- bare W(110), surface W atom (bonded to 10 W, and to 2 C and Ru of the adsorbate; level with the adsorbate-free surface's top heavy atom; one of 2 alike) beside intact adsorbed (benzene)(1,3-cyclohexadiene)ruthenium, coverage 0.88 per nm²: r2SCAN ΔSCF on r2SCAN+rVV10 geometries (remark: its lab check passed, but had no case like this; partly dissociated, with a bond stretched by over 18%) core-level W 4f7/2 binding energy (from the Fermi level, calibrated to one measured line) 31.17 eV, core-level W 4f7/2 binding-energy shift (relative to the substrate's own line) -0.22 eV, initial-state part of the W 4f7/2 shift (relative to the substrate's own line) -0.11 eV, final-state (screening) part of the W 4f7/2 shift (relative to the substrate's own line) -0.11 eV